Formula  Space group  Theory  Remark  Result
La₆NiAl₂  P6̄2m  r²SCAN  -  resistivity times mean free path along worst axis 37.9 ×10⁻¹⁶ Ω m²
C₈H₇IO₄  Fdd2  r2SCAN+rVV10  -  energy of formation -0.30 eV/atom
Lu₂Ni₁₂As₇  P6̄  r²SCAN  metallic, and in good metals electrons carry most of the heat  bulk over shear modulus 3.18; longitudinal sound speed 4.98 km/s; transverse sound speed 2.34 km/s; mean sound speed 2.64 km/s; Debye temperature 331 K; minimum lattice thermal conductivity 0.96 W/(m K)
BaBi₃  Pm3̄m  r2SCAN+rVV10  -  shear modulus 18.0 GPa; Young's modulus 47.7 GPa; Poisson ratio 0.32; density 9.52 g/cm³; hydrostatic bulk modulus 45.1 GPa; universal anisotropy index 0.57